Computed values

Task: estimate the DFT-PBEsol result for the (110) AgCuO4 surface (space group Imma) (slab thickness = 4.1 Å).
Answer: surface energy γ 0.23 J/m2

Q: What does DFT-PBEsol give for the (11-20) ZnFeTe2 surface (space group P-3m1) (slab thickness = 10.4 Å) (remark: doubtful)?
A: The surface energy γ is 0.67 J/m2.

Task: estimate the EAM (force field) result for the (110) surface of B2 CoFe (space group Pm-3m) (15.8 Å film).
Answer: surface energy γ 1.75 J/m2

Task: estimate the SevenNet-0 (machine-learned potential) result for the (10-11) hexagonal close-packed Rh surface (slab thickness = 4.2 Å).
Answer: surface energy γ 1.59 J/m2

Q: What does TPSS give for the (001) LiSbS2 surface (space group C2/c) (slab thickness = 10.9 Å) (remark: doubtful: it includes the strain energy of another functional's geometry)?
A: The surface energy γ is 0.21 J/m2.

Q: What does DFT-PBE give for the (100) WRuO4 surface (space group Cmmm) (slab thickness = 13.6 Å)?
A: The surface energy γ is 1.23 J/m2.

Q: What does non-SCC DFTB (tight binding) give for the (100) facet of stishovite (SiO2) (slab thickness = 6.4 Å)?
A: The surface energy γ is 0.87 J/m2.
In experiments on SiO2 (phase not stated), the mean surface energy is 0.287 J/m².

Task: estimate the MACE-MPA-0+D3(BJ) (machine-learned potential) result for the (11-20) Al5P2As3 surface (space group R3m) (slab thickness = 7.9 Å).
Answer: surface energy γ 0.94 J/m2

Q: What does PET-MAD-S 1.6 (machine-learned potential) give for the (11-20) surface of PbSiC2 (space group R3m) (5.1 Å film)?
A: The surface energy γ is 0.91 J/m2.

Q: What does DFT-PBEsol give for the (11-20) In2GaAl2As5 surface (space group R3m) (slab thickness = 8.3 Å)?
A: The surface energy γ is 0.62 J/m2.

Q: What does DFT-PBE give for the (001) NiS surface (space group Fm-3m) (slab thickness = 11.6 Å)?
A: The surface energy γ is 0.46 J/m2.

Task: estimate the DFT-PBEsol result for the (010) CrNiTe2 surface (space group Imm2) (slab thickness = 11.4 Å) (remark: doubtful: it includes the strain energy of another functional's geometry).
Answer: surface energy γ 0.97 J/m2